a-Y0.7P0.3O1.8/4H-SiC stack
functional: r2SCAN with hybrid band edges
remark: a learned potential made the glass
VBM of 4H-SiC relative to Y0.7P0.3O1.8: 2.29 eV

Pb(111) [Fm-3m] on Bi2Se3(0001) [R-3m]
functional: r2SCAN+rVV10 with HSE06 band edges
remark: this method failed a lab check: a barrier's change between two metals on one substrate
p-SBH: 1.22 eV

Pt3Fe/a-SiO2 interface
functional: r2SCAN with HSE06 band edges
remark: a learned potential made the glass; doubtful
p-SBH: 4.12 eV

AgMo/a-SiO2 interface
functional: r2SCAN with HSE06 band edges
remark: a learned potential made the glass; doubtful
p-SBH: 5.31 eV

PdZr/a-Al2O3 interface
functional: r2SCAN with HSE06 band edges
remark: a learned potential made the glass; doubtful
p-SBH: 4.42 eV

AlCu/a-ZrO2 interface
functional: r2SCAN with HSE06 band edges
remark: a learned potential made the glass; doubtful
p-SBH: 4.21 eV

monolayer Bi2Se3 on PtTe
functional: r2SCAN+rVV10 with HSE06 band edges
remark: this method failed a lab check: a barrier's change between two contacts, against spectra
p-SBH: 1.39 eV

Rh3Bi/a-SiO2 interface
functional: r2SCAN with HSE06 band edges
remark: a learned potential made the glass; doubtful
p-SBH: 5.12 eV

Hf3In on amorphous ZrO2
functional: r2SCAN with HSE06 band edges
remark: a learned potential made the glass; doubtful
p-SBH: 4.27 eV

InTc/a-HfO2 interface
functional: r2SCAN with HSE06 band edges
remark: a learned potential made the glass; doubtful
p-SBH: 3.83 eV

Hf3Ru/a-SiO2 interface
functional: r2SCAN with HSE06 band edges
remark: a learned potential made the glass; doubtful
p-SBH: 5.43 eV

a-Zr0.9Ba0.1O1.9/GaN stack
functional: r2SCAN with hybrid band edges
remark: a learned potential made the glass
VBM of GaN relative to Zr0.9Ba0.1O1.9: 0.959 eV

ZrNi3(10-10) [P6_3/mmc] on PbSe(100) [Fm-3m], lattice match 3
functional: r2SCAN+rVV10 with HSE06 band edges
remark: this method failed a lab check: a barrier's change between two metals on one substrate
p-SBH: 0.339 eV

Cd3Ta/a-ZrO2 interface
functional: r2SCAN with HSE06 band edges
remark: a learned potential made the glass; doubtful
p-SBH: 4.04 eV

Hf3Rh/a-HfO2 interface
functional: r2SCAN with HSE06 band edges
remark: a learned potential made the glass; doubtful
p-SBH: 4.44 eV

NbN(100)/PbI2 monolayer junction
functional: r2SCAN+rVV10 with HSE06 band edges
remark: the sheet didn't stay whole; this method failed a lab check: a barrier's change between two contacts, against spectra
p-SBH: 2.38 eV

a-Al0.9Mg0.1O1.05N0.26/GaN stack
functional: r2SCAN with hybrid band edges
remark: a learned potential made the glass
VBM of GaN relative to Al0.9Mg0.1O1.05N0.26: 0.724 eV

Nb3V/a-Al2O3 interface
functional: r2SCAN with HSE06 band edges
remark: a learned potential made the glass; doubtful
p-SBH: 4.59 eV

Ir3Co/a-Al2O3 interface
functional: r2SCAN with HSE06 band edges
remark: a learned potential made the glass; doubtful
p-SBH: 3.35 eV

Re/a-SiO2 interface
functional: r2SCAN with HSE06 band edges
remark: a learned potential made the glass; doubtful
p-SBH: 5.01 eV

TcTi on amorphous HfO2
functional: r2SCAN with HSE06 band edges
remark: a learned potential made the glass; doubtful
p-SBH: 4.02 eV

amorphous Hf0.5Sn0.5O1.22N0.52 on GaN
functional: r2SCAN with hybrid band edges
remark: a learned potential made the glass
VBM of GaN relative to Hf0.5Sn0.5O1.22N0.52: 0.302 eV

Ta3Zn/a-Al2O3 interface
functional: r2SCAN with HSE06 band edges
remark: a learned potential made the glass; doubtful
p-SBH: 4.45 eV

Pb3Cr on amorphous Al2O3
functional: r2SCAN with HSE06 band edges
remark: a learned potential made the glass; doubtful
p-SBH: 4.25 eV

Ta2Se/Bi2Se3 monolayer junction
functional: r2SCAN+rVV10 with HSE06 band edges
remark: this method failed a lab check: a barrier's change between two contacts, against spectra
p-SBH: 1.69 eV

PtSn/a-HfO2 interface
functional: r2SCAN with HSE06 band edges
remark: a learned potential made the glass; doubtful
p-SBH: 3.44 eV

CoRh/a-Al2O3 interface
functional: r2SCAN with HSE06 band edges
remark: a learned potential made the glass; doubtful
p-SBH: 3.54 eV

Pt3Tc/a-ZrO2 interface
functional: r2SCAN with HSE06 band edges
remark: a learned potential made the glass; doubtful
p-SBH: 3.10 eV

FeRu/a-HfO2 interface
functional: r2SCAN with HSE06 band edges
remark: a learned potential made the glass; doubtful
p-SBH: 3.55 eV

amorphous Hf0.6Ta0.4O1.6N0.4 on GaN
functional: r2SCAN with hybrid band edges
remark: a learned potential made the glass
VBM of GaN relative to Hf0.6Ta0.4O1.6N0.4: 0.252 eV

Ta3Pt on amorphous Al2O3
functional: r2SCAN with HSE06 band edges
remark: a learned potential made the glass; doubtful
p-SBH: 4.38 eV

Mg3Sn/a-SiO2 interface
functional: r2SCAN with HSE06 band edges
remark: a learned potential made the glass; doubtful
p-SBH: 5.58 eV